Simulation summary

Within LDA, Cd-substituted wurtzite ZnO (8.33% cation-site substitution) ((0001) thin film under +3% biaxial strain, one quasirandom Zn₄₄Cd₄O₄₈ supercell) (remark: the same calculation in r2SCAN+rVV10 missed its lab check) is found to have an optical permittivity perpendicular to c of 5.48 and an optical permittivity along c of 5.34.
wurtzite GaN with Be on 16.7% of the cation sites and Ge on 16.7% of the cation sites (stress-free, one quasi-random Ga32Be8Ge8N48 cell) was studied in r²SCAN+rVV10 (remark: this method missed its lab check), where its optical permittivity perpendicular to c equals 5.31 and its optical permittivity along c equals 5.50.
wurtzite ZnO:Na (8.33% of cation sites) with compensating O vacancies (4.17% of O sites) (unstressed, disorder represented by a single Zn₄₄Na₄O₄₆ quasirandom cell) was studied in GGA-PBEsol (remark: the same calculation in r2SCAN+rVV10 missed its lab check; the gap is narrow, which makes responses unsure), where its optical permittivity perpendicular to c equals 5.15 and its optical permittivity along c equals 5.22.